MACE-MPA-0 (machine-learned potential) predicts that tetragonal Al8NiSc2 (P4/mmm) has an E_form of -0.5 eV per atom.

DFT (PBEsol) predicts that orthorhombic SnNi4Y (Cmmm) has an E_form of -0.4 eV per atom.